DFT results

With r²SCAN, we obtain for Ta3Hf3Ti2Si8 (#25) (remark: doubtful: it includes the strain energy of another functional's geometry) a ΔH_mix relative to Ta3Ti5Si8 (Pmm2) and Ta3Hf5Si8 (Pmm2) of 6.353 meV/atom.